- SnGe in P3m1, neutral Ge vacancy (site 1 of 6), 36-atom cell: r2SCAN density of states within about 0.4 eV of the Fermi level 0.238 states/eV per atom
- Tl2Cu2GeTe4 in Fmm2, (110)-oriented surface, 4.1 Å thick layer: HSE06 mean distance to the nearest neighbour 2.653 Å, distance between the film's outermost nuclei 3.256 Å, shortest distance between two atoms 2.484 Å
- Y4ZnGa3 in Imm2, (100) surface, 7.9 Å film: r2SCAN surface energy 1.3 J/m2
- Ni2SnSb, film with its surfaces parallel to the (010) planes, around 10 Å in thickness, indices relative to the ordered structure's axes, outermost Sn exchanged for Ge: PBEsol density of states within about 0.2 eV of the Fermi level 0.513 states/eV per atom